Calculated properties

At the DFT (PBE) level, Sr2IrO4 in I4/mmm (at 6 GPa) shows a density of states N(E) averaged over approximately EF ± 0.2 eV of 0.525 states/eV per atom. According to revPBE, Ti3AlB (titanium aluminum boride) in Pm-3m (-1.2% uniaxial deformation along [110]) has a density of states N(E) averaged over approximately EF ± 0.2 eV of 0.608 states/eV per atom. At the DFT (PBE) level, NiAg intermetallic in R-3m (+1.5% uniaxial deformation along [0001]) (remark: doubtful) shows a density of states N(E) averaged over approximately EF ± 0.2 eV of 0.998 states/eV per atom. At the DFT (PBEsol) level, LaNi2Si3 (lanthanum nickel silicide) in P6/mmm (+1.6% (0001) biaxial strain) shows a density of states N(E) averaged over approximately EF ± 0.2 eV of 0.473 states/eV per atom, a ΔE vs. the undeformed cell of 5.487 meV atom⁻¹ and an average of the two in-plane principal stresses (tension taken as positive) of 3.702 GPa.